DFT results

DFT-PBEsol gives the (111) facet of magnesium phosphide (Mg3P2) (space group Pn-3m, no. 224) (13.8 Å thick) a calculated band gap of 1.24 eV. Experiment gives bulk Mg3P2 (Ia-3) a band gap of 1.6 eV (approximate value). hybrid DFT (HSE06) predicts that the (110) facet of galena (lead(II) sulfide) (14.6 Å thick) has a calculated band gap of 0.52 eV. In the lab, bulk PbS (cubic, Fm-3m) shows a band gap of 0.41 eV (298 K).